{"compound": "the reaction IrCp(CO)2(g) + 23/2 O3(g) → Ir(s) + 5 CO2(g) + 2 CO(g) + H2(g) + 23/2 O2(g) + 3/2 H2O(g)", "method": "CCSD(T) with measured sublimation enthalpies", "reaction enthalpy at 298 K [eV]": -41.78}
{"compound": "reaction RhCp(CO)2(g) + 5/2 N2H4(g) → Rh(s) + 5 HCN(g) + 2 CO(g) + 5 H2(g)", "method": "ωB97M(2) with measured sublimation enthalpies", "remark": "the same calculation in ωB97M-V missed its lab check", "reaction enthalpy at 298 K [eV]": 4.16}
{"compound": "reaction MoO2Br2(g) + CH3OH(g) → Mo(s) + HCHO(g) + O2(g) + 2 HBr(g)", "method": "ωB97M-V with measured sublimation enthalpies", "remark": "this method missed its lab check", "reaction enthalpy at 298 K [eV]": 4.83}
{"compound": "reaction Ru(dmbd)(CO)3(g) + 3 CH3OH(g) → Ru(s) + dmbd(g) + 3/2 CO2(g) + 3 HCHO(g) + 3/2 CH4(g)", "system": "dmbd: 2,3-dimethylbutadiene", "method": "ωB97M-V with measured sublimation enthalpies", "remark": "this method missed its lab check", "reaction enthalpy at 298 K [eV]": 0.44}
{"compound": "formation of solid MoSi2 from MoI4(g) and 3 SiH3N(CH3)2(g) with release of SiI4(g), 3 CH3NCH2(g) and 6 H2(g)", "method": "ωB97M-V with measured sublimation enthalpies and rev-vdW-DF2's formation energy of the solid", "remark": "this method missed its lab check", "reaction enthalpy at 298 K [eV]": -0.29}
{"compound": "reaction Ni(CH2CHCH2)Cp(g) + SiH2Cl2(g) → NiSi(s) + 8/5 CpH(g) + 1/5 H2(g) + 2 HCl(g)", "method": "ωB97M-V with measured sublimation enthalpies and rev-vdW-DF2's formation energy of the solid", "remark": "this method missed its lab check", "reaction enthalpy at 298 K [eV]": -0.47}
{"compound": "the reaction Co(CO)3(NO)(g) → Co(s) + 3 CO(g) + NO(g)", "method": "ωB97M(2) with measured sublimation enthalpies", "remark": "the same calculation in ωB97M-V missed its lab check", "reaction enthalpy at 298 K [eV]": 4.28}
{"compound": "reaction 2 Ni(CH2CHCH2)2(g) + 3 Al(CH3)3(g) → Ni2Al3(s) + 21/2 C2H2(g) + 13 H2(g)", "method": "CCSD(T) with measured sublimation enthalpies and rev-vdW-DF2's formation energy of the solid", "reaction enthalpy at 298 K [eV]": 20.16}
{"compound": "the reaction TiBr4(g) + 3/2 SiH3Cl(g) → TiSi(s) + 1/2 SiHCl3(g) + 4 HBr(g)", "method": "ωB97M(2) with measured sublimation enthalpies and rev-vdW-DF2's formation energy of the solid", "remark": "the same calculation in ωB97M-V missed its lab check", "reaction enthalpy at 298 K [eV]": 2.57}
{"compound": "reaction 2 Ni(acac)2(g) + SiHCl3(g) + 15 H2(g) → Ni2Si(s) + 10 C2H4(g) + 3 HCl(g) + 8 H2O(g)", "system": "acac: acetylacetonate", "method": "ωB97M(2) with measured sublimation enthalpies and rev-vdW-DF2's formation energy of the solid", "remark": "the same calculation in ωB97M-V missed its lab check", "reaction enthalpy at 298 K [eV]": 2.41}
{"compound": "reaction 5 MoO2Br2(g) + 18 SiHCl3(g) + 18 H2(g) → Mo5Si3(s) + 5 SiBr2(g) + 10 SiO(g) + 54 HCl(g)", "method": "ωB97M(2) with measured sublimation enthalpies and rev-vdW-DF2's formation energy of the solid", "remark": "the same calculation in ωB97M-V missed its lab check", "reaction enthalpy at 298 K [eV]": 51.36}